First-principles data

Calculations on P21/c ZrO$_2$ with N and Cl substituting for 1.56% and 1.56% of the anions respectively (unstrained Zr$_{32}$O$_{62}$NCl supercell) with r2SCAN (remark: not checked against measurements) yield a shortest axis of the pseudocubic unit cell of 5.166 Å, a pseudocubic lattice parameter b$_{pc}$, with a$_{pc}$ ≤ b$_{pc}$ ≤ c$_{pc}$ of 5.256 Å and a length of the longest pseudocubic cell edge of 5.314 Å.

Calculations on scandium-doped ZrO$_2$, antipolar orthorhombic phase (Pbca), 12.5% of cation sites doped, 3.12% of oxygen sites vacant as compensation (Zr$_{28}$Sc$_4$O$_{62}$ SQS supercell, one configuration, matched to the polar phase's (111) plane at +2% biaxial strain, own lowest-energy orientation) with r2SCAN (remark: not checked against measurements) yield a shortest axis of the pseudocubic unit cell of 5.098 Å, a pseudocubic lattice parameter b$_{pc}$, with a$_{pc}$ ≤ b$_{pc}$ ≤ c$_{pc}$ of 5.154 Å and a length of the longest pseudocubic cell edge of 5.275 Å.

With LDA, we obtain for P21/c ZrO$_2$ with N and H substituting for 1.56% and 1.56% of the anions respectively (unstrained Zr$_{32}$O$_{62}$NH supercell) (remark: not checked against measurements) a shortest axis of the pseudocubic unit cell of 5.093 Å, a pseudocubic lattice parameter b$_{pc}$, with a$_{pc}$ ≤ b$_{pc}$ ≤ c$_{pc}$ of 5.173 Å and a length of the longest pseudocubic cell edge of 5.251 Å.

With r2SCAN+rVV10, we obtain for polar orthorhombic (Pca21) ZrO2 with Gd on 12.5% of the cation sites and compensating vacancies on 3.12% of the O sites (clamped to the polar phase's (001) plane at -2% biaxial strain, in its own lowest orientation, one quasi-random Zr28Gd4O62 cell) (remark: not checked against measurements) a shortest axis of the pseudocubic unit cell of 5.008 Å, a pseudocubic lattice parameter b$_{pc}$, with a$_{pc}$ ≤ b$_{pc}$ ≤ c$_{pc}$ of 5.187 Å and a length of the longest pseudocubic cell edge of 5.333 Å.

With r2SCAN, we obtain for zinc-doped Hf$_{0.5}$Zr$_{0.5}$O$_2$, antipolar orthorhombic phase (Pbca), 3.12% of cation sites doped, 1.56% of oxygen sites vacant as compensation (Zr$_{16}$Hf$_{15}$ZnO$_{63}$ SQS supercell, one configuration, matched to the polar phase's (001) plane at 0% biaxial strain, own lowest-energy orientation) (remark: not checked against measurements) a shortest axis of the pseudocubic unit cell of 5.049 Å, a pseudocubic lattice parameter b$_{pc}$, with a$_{pc}$ ≤ b$_{pc}$ ≤ c$_{pc}$ of 5.078 Å and a length of the longest pseudocubic cell edge of 5.260 Å.

With PBEsol, we obtain for antipolar orthorhombic (Pbca) ZrO2 with In on 6.25% of the cation sites and compensating vacancies on 1.56% of the O sites (clamped to the polar phase's (111) plane at -2% biaxial strain, in its own lowest orientation, one quasi-random Zr30In2O63 cell) (remark: not checked against measurements) a shortest axis of the pseudocubic unit cell of 5.004 Å, a pseudocubic lattice parameter b$_{pc}$, with a$_{pc}$ ≤ b$_{pc}$ ≤ c$_{pc}$ of 5.058 Å and a length of the longest pseudocubic cell edge of 5.210 Å.

With PBEsol, we obtain for antipolar orthorhombic (Pbca) Hf$_{0.5}$Zr$_{0.5}$O$_2$ co-doped with 3.12 cat.% Ge and 3.12 cat.% Ce (no applied stress, one SQS realization with cell contents Hf$_{15}$Zr$_{15}$GeCeO$_{64}$) (remark: not checked against measurements) a shortest axis of the pseudocubic unit cell of 5.016 Å, a pseudocubic lattice parameter b$_{pc}$, with a$_{pc}$ ≤ b$_{pc}$ ≤ c$_{pc}$ of 5.064 Å and a length of the longest pseudocubic cell edge of 5.230 Å.

Calculations on praseodymium-doped ZrO$_2$, antipolar orthorhombic phase (Pbca), 6.25% of cation sites doped, 1.56% of oxygen sites vacant as compensation (no applied stress, one SQS realization with cell contents Zr$_{30}$Pr$_2$O$_{63}$) with r2SCAN+rVV10 (remark: not checked against measurements) yield a shortest axis of the pseudocubic unit cell of 5.058 Å, a pseudocubic lattice parameter b$_{pc}$, with a$_{pc}$ ≤ b$_{pc}$ ≤ c$_{pc}$ of 5.123 Å and a length of the longest pseudocubic cell edge of 5.285 Å.

Calculations on Hf$_{0.5}$Zr$_{0.5}$O$_2$, polar orthorhombic phase (Pca21) (Hf$_{16}$Zr$_{16}$O$_{64}$ SQS supercell, one configuration, matched to the polar phase's (101) plane at -2% biaxial strain, own lowest-energy orientation) with r2SCAN (remark: not checked against measurements) yield a shortest axis of the pseudocubic unit cell of 4.950 Å, a pseudocubic lattice parameter b$_{pc}$, with a$_{pc}$ ≤ b$_{pc}$ ≤ c$_{pc}$ of 5.073 Å and a length of the longest pseudocubic cell edge of 5.264 Å.

With PBEsol, we obtain for Sr-substituted polar orthorhombic Hf$_{0.5}$Zr$_{0.5}$O$_2$ with Sr on 3.12% of cation sites and 1.56% of the O sites vacant to compensate it (Zr$_{16}$Hf$_{15}$SrO$_{63}$ SQS supercell, one configuration, matched to the polar phase's (111) plane at +3% biaxial strain, own lowest-energy orientation) (remark: not checked against measurements) a shortest axis of the pseudocubic unit cell of 5.106 Å, a pseudocubic lattice parameter b$_{pc}$, with a$_{pc}$ ≤ b$_{pc}$ ≤ c$_{pc}$ of 5.126 Å and a length of the longest pseudocubic cell edge of 5.315 Å.

With r2SCAN, we obtain for P21/c monoclinic Hf$_{0.5}$Zr$_{0.5}$O$_2$ with cation-site La (6.25%) and anion-site Cl (3.12%) (no applied stress, one SQS realization with cell contents Hf$_{15}$Zr$_{15}$La$_2$O$_{62}$Cl$_2$) (remark: not checked against measurements) a shortest axis of the pseudocubic unit cell of 5.179 Å, a pseudocubic lattice parameter b$_{pc}$, with a$_{pc}$ ≤ b$_{pc}$ ≤ c$_{pc}$ of 5.300 Å and a length of the longest pseudocubic cell edge of 5.314 Å.

With PBEsol, we obtain for P42/nmc tetragonal HfO$_2$, K on 6.25% of cation sites, compensating O vacancies on 4.69% of O sites (no applied stress, one SQS realization with cell contents Hf$_{30}$K$_2$O$_{61}$) (remark: not checked against measurements; the tetragonal cell is distorted, and is tetragonal only on average) a shortest axis of the pseudocubic unit cell of 5.093 Å, a pseudocubic lattice parameter b$_{pc}$, with a$_{pc}$ ≤ b$_{pc}$ ≤ c$_{pc}$ of 5.098 Å and a length of the longest pseudocubic cell edge of 5.138 Å.

Calculations on polar orthorhombic (Pca21) ZrO2 with La on 6.25% of the cation sites and compensating vacancies on 1.56% of the O sites (clamped to the polar phase's (111) plane at -3% biaxial strain, in its own lowest orientation, one quasi-random Zr30La2O63 cell) with r2SCAN+rVV10 (remark: not checked against measurements) yield a shortest axis of the pseudocubic unit cell of 5.061 Å, a pseudocubic lattice parameter b$_{pc}$, with a$_{pc}$ ≤ b$_{pc}$ ≤ c$_{pc}$ of 5.101 Å and a length of the longest pseudocubic cell edge of 5.234 Å.

Calculations on antipolar orthorhombic (Pbca) ZrO2 with Ga on 6.25% of the cation sites and compensating vacancies on 1.56% of the O sites (clamped to the polar phase's (111) plane at -2% biaxial strain, in its own lowest orientation, one quasi-random Zr30Ga2O63 cell) with r2SCAN (remark: not checked against measurements) yield a shortest axis of the pseudocubic unit cell of 4.997 Å, a pseudocubic lattice parameter b$_{pc}$, with a$_{pc}$ ≤ b$_{pc}$ ≤ c$_{pc}$ of 5.072 Å and a length of the longest pseudocubic cell edge of 5.222 Å.

Calculations on neodymium-doped ZrO$_2$, antipolar orthorhombic phase (Pbca), 6.25% of cation sites doped, 1.56% of oxygen sites vacant as compensation (Zr$_{30}$Nd$_2$O$_{63}$ SQS supercell, one configuration, matched to the polar phase's (111) plane at -2% biaxial strain, own lowest-energy orientation) with r2SCAN (remark: not checked against measurements) yield a shortest axis of the pseudocubic unit cell of 5.037 Å, a pseudocubic lattice parameter b$_{pc}$, with a$_{pc}$ ≤ b$_{pc}$ ≤ c$_{pc}$ of 5.098 Å and a length of the longest pseudocubic cell edge of 5.258 Å.

With PBEsol, we obtain for Lu-substituted polar orthorhombic ZrO$_2$ with Lu on 6.25% of cation sites and 1.56% of the O sites vacant to compensate it (Zr$_{30}$Lu$_2$O$_{63}$ SQS supercell, one configuration, matched to the polar phase's (001) plane at -2% biaxial strain, own lowest-energy orientation) (remark: not checked against measurements) a shortest axis of the pseudocubic unit cell of 4.960 Å, a pseudocubic lattice parameter b$_{pc}$, with a$_{pc}$ ≤ b$_{pc}$ ≤ c$_{pc}$ of 5.155 Å and a length of the longest pseudocubic cell edge of 5.285 Å.

With r2SCAN+rVV10, we obtain for monoclinic (P21/c) HfO2 with Sc on 6.25% of the cation sites and Mo on 3.12% of the cation sites (stress-free, one quasi-random Hf29Sc2MoO64 cell) (remark: not checked against measurements) a shortest axis of the pseudocubic unit cell of 5.081 Å, a pseudocubic lattice parameter b$_{pc}$, with a$_{pc}$ ≤ b$_{pc}$ ≤ c$_{pc}$ of 5.176 Å and a length of the longest pseudocubic cell edge of 5.254 Å.

With r2SCAN, we obtain for La-substituted polar orthorhombic HfO$_2$ with La on 6.25% of cation sites and 1.56% of the O sites vacant to compensate it (Hf$_{30}$La$_2$O$_{63}$ SQS supercell, one configuration, matched to the polar phase's (001) plane at 0% biaxial strain, own lowest-energy orientation) (remark: not checked against measurements) a shortest axis of the pseudocubic unit cell of 5.057 Å, a pseudocubic lattice parameter b$_{pc}$, with a$_{pc}$ ≤ b$_{pc}$ ≤ c$_{pc}$ of 5.107 Å and a length of the longest pseudocubic cell edge of 5.281 Å.